Within r2SCAN, IrCu6 (space group R-3m) is found to have a density of 11.32 g/cm³, a mean distance to the nearest neighbour of 2.433 Å, a lattice constant a of 4.080 Å, a lattice constant c of 17.51 Å and a mean distance from the Ir site to its 8 nearest neighbours of 2.526 Å.